According to r²SCAN, Ta2Ru5Co [P4/mmm, No. 123] (+3% biaxial strain parallel to (100)) has a volume of 14.5 Å³/atom.

At the PBEsol level, Ti3CrTe6 [R-3, No. 148] shows a computed band gap of 0.00 eV.

According to PBEsol, Co6PtNi [C2/m, No. 12] (under uniaxial strain of +2.4% in the [100] direction) has a longest distance from Ni to its first shell of neighbours of 2.550 Å and a mean transverse strain of -0.773 %.

According to r²SCAN, CoPtAl2 [P21, No. 4] (under uniaxial strain of +0.75% in the [100] direction) has a computed band gap of 0.00 eV.